interstitial H near the interface of SiO2 on Si0.75Ge0.25(110) strained to Si (5.2 Å into the amorphous SiO2 from interface 2, bonded to 1 O at charge +1, bonded to 1 Si at charge -1) was studied in HISS (remark: one site in one model; a metastable level in HSE06; the same calculation in HSE06 missed its lab check), where its 0/-1 CTL relative to the Si0.75Ge0.25 VBM equals 0.70 eV.
Within TASK, V_Ge near the fully strained Si0.75Ge0.25/Si(001) heterointerface (7.6 Å into the Si0.75Ge0.25 from interface 1, at a site bonded to 2 Ge + 2 Si) (remark: one site in one model; a nearby site is lower; a lower state of another sort isn't counted; the same calculation in HSE06 missed its lab check) is found to have a -1/-2 CTL relative to the Si0.75Ge0.25 VBM of 0.34 eV.